Simulation summary

Formula & Symmetry & Theory & Calculated band-gap energy [eV] \\
\hline
Mg2TiO4 & P4122 & DD-r²SCANH & 6.45 \\